{"compound": "diffusion of the interstitial H along the Σ3 (112)[1-10] symmetric tilt grain boundary in CsCl-type RhAl", "method": "PBEsol", "remark": "not checked against measurements", "ΔE_seg (reference: same defect in bulk RhAl, negative = segregation favored) [eV]": -0.97}